First-principles data

The etch step (*Ge)2SiF2 + F2(g) → (*Ge)SiF3 + *GeF (F2 breaking the Si-Ge back bond; once the site has reacted with 1 F2; Ge in place of three of the site's Si neighbours) on Si(100)-(2×1):F with one F on each dimer atom (1.18 nm² cell) was studied in RPBE//r2SCAN+rVV10 (remark: not checked against measurements), where its reaction energy from the separated reactants to the product, at the best site found equals -6.15 eV. Within r2SCAN+rVV10//rev-vdW-DF2, Mo(C₆H₆)(NH₃)* → Mo(C₆H₆)(NH₂)* + H* on the Mo/N-terminated β-Mo₂N(001) surface (remark: this method puts whole depositions too far uphill; close to its periodic image, so may depend on the cell's size) is found to have a reaction energy E_rxn, non-interacting separate adsorbates of -0.60 eV. Within rev-vdW-DF2, the H-transfer step from adsorbed CH₂CH(O)CHC to the Ir(111) surface, CH₂CH(O)CHC* → CHCH(O)CHC* + H* (remark: not checked against measurements) is found to have a reaction energy E_rxn, non-interacting separate adsorbates of 0.37 eV. loss of one Br atom from adsorbed SiH₂Br₂ to the surface, forming SiH₂Br* and Br*, on Si-terminated NbSi₂(101̄2) was studied in optB88-vdW//rev-vdW-DF2 (remark: not checked against measurements), where its reaction energy E_rxn, non-interacting separate adsorbates equals -0.78 eV. the reaction Rh(EtCp)(cod)* + O* → Rh(cod)* + cyclo[C(CH2CH3)(O)CHCHCHCH]* on Rh(111) (cod: 1,5-cyclooctadiene) was studied in r2SCAN+rVV10//rev-vdW-DF2 (remark: this method puts whole depositions too far uphill; the slab's lower magnetic state isn't used), where its reaction energy E_rxn, non-interacting separate adsorbates equals -1.15 eV. *CH₃C(CH₂)NC(CH₃)NC(CH₂)CH₂ + *O → *CH₃C(CH)NC(CH₃)NC(CH₂)CH₂ + *OH on Cu(111) was studied in RPBE//rev-vdW-DF2 (remark: not checked against measurements), where its reaction energy E_rxn, non-interacting separate adsorbates equals -0.20 eV. the reaction N(CH3)2* → CH3NCH2* + H* on Si-terminated C54-TiSi2(111) precovered with 8.8 Si per nm² (1.36 nm² cell) was studied in r2SCAN+rVV10//rev-vdW-DF2 (remark: not checked against measurements), where its reaction energy E_rxn, non-interacting separate adsorbates equals 0.25 eV. Within rev-vdW-DF2//r2SCAN+rVV10, the reaction [Cl]* + Ru(EtCp)2 → EtCp* + [Cl]Ru(EtCp) (Ru(EtCp)2 = bis(ethylcyclopentadienyl)ruthenium) at a full inhibitor layer of dichlorodimethylsilane (bound by SiMe2Cl2 → SiC2H6Cl* + Cl*; 1.7 per nm²) on clean (100) surface of TiN (1.78 nm² cell) (remark: not checked against measurements) is found to have a net reaction energy with reactants and products at infinite separation of 3.10 eV. Within RPBE//rev-vdW-DF2, the reaction Co(CH2CHCH2)(CO)2* → Co(CH2CHCH2)(CO)* + CO* on Co(0001) (remark: this method puts whole depositions too far uphill) is found to have a reaction energy E_rxn, non-interacting separate adsorbates of -0.12 eV. the reaction CCCCC* → CCC* + C2* on Mo(110) was studied in rev-vdW-DF2 (remark: not checked against measurements), where its reaction energy E_rxn, non-interacting separate adsorbates equals -0.85 eV. Within rev-vdW-DF2//r2SCAN+rVV10, the reaction C4H10O3P* + H2O → BuPO3H2 + OH* at a full inhibitor layer of butylphosphonic acid (bound by BuPO3H2 + OH* → PC4H10O3* + H2O; 3.4 per nm²) on a-SiO₂ (4.1 OH/nm²) (1.45 nm² cell) (remark: r2SCAN+rVV10 missed its lab check on layers' densities and losses; one patch of a glass that a learned potential made; the slab has a lower form) is found to have an energy change of reaction from isolated reactants to adsorbed products of -0.46 eV, a net reaction energy with reactants and products at infinite separation of 0.52 eV and a desorption energy of the gaseous by-product of 0.98 eV. Within rev-vdW-DF2, the IrSi(011) surface reaction cyclo[C(CH₂CH₃)(SiCl)CHCHCHCH]* → cyclo[C(CH₂CH₃)(Si)CHCHCHCH]* + Cl* (silicon termination, unit cell with b < a < c) (remark: not checked against measurements) is found to have a reaction energy E_rxn, non-interacting separate adsorbates of 0.06 eV.